DFT results

compound & symmetry & case & method & remark & result \\
\hline
Ca8PN4 & F-43m & (001) surface, 5.2 Å film & DFT (PBEsol) & - & surface energy 0.51 J/m2 \\
FeCo4Al3 & P4/mmm & - & PET-OMat-S (machine-learned potential) & - & elastic constant C44 135.8 GPa; Poisson's ratio (Hill average) 0.259; longitudinal speed of sound in a polycrystal 6.753 km/s; transverse speed of sound in a polycrystal 3.853 km/s; elastic Debye temperature 562.8 K \\
(001)-oriented monoclinic MgGeN2 surface & P2_1/c & 8.3 Å film & DFT (PBEsol) & - & ionization energy 4.96 eV \\
K2Rh2Se3S & Cm & - & DFT (r2SCAN) & - & energy of formation -0.88 eV/atom \\
cubic IrMnHf2 & Fm-3m & neutral vacant hafnium site (Va_{Hf}), 32-atom cell & DFT (r2SCAN) & - & density of states within about 0.4 eV of the Fermi level 0.661 states/eV per atom \\
triclinic NbSc9Ge6 & P1 & middle pair & DFT (PBEsol) & doubtful: the average over energy may be far from the value at the Fermi level itself, and can even change the other way & density of states within about 0.4 eV of the Fermi level 0.683 states/eV per atom \\
monoclinic Hf6C5O & C2/m & - & HSEsol & - & density of states within about 0.4 eV of the Fermi level 0.160 states/eV per atom \\
LiAlSe2 & I-42d & (110) surface, 6.2 Å film & HSEsol & - & electron affinity 3.33 eV \\